First-principles data

crystal & symmetry & functional & static refractive index n(0) & electronic dielectric constant & n at 589 nm & birefringence Δn at long wavelengths & birefringence value (Δn) at λ = 589 nm & Vd \\
\hline
CsCuScCl5 & #15 & r²SCAN+rVV10 shifted to the HSE06 gap & 1.84 & 3.38 & 1.91 & 0.088 & 0.121 & 13 \\
C11H8FNO & #2 & r²SCAN+rVV10 shifted to the HSE06 gap & 1.86 & 3.45 & 1.94 & 0.443 & 0.549 & 12 \\